crystal  symmetry  system  method  remark  surface energy [J/m2]
La2GaN3  C2/c  (001) surface, 11.9 Å film  r2SCAN+D3(BJ)-ATM+SOC  -  1.54
CaMg2Y3  P4/mmm, tetragonal  (110) slab, 5.3 Å thick  HSE06  doubtful: it includes the strain energy of another functional's geometry  0.83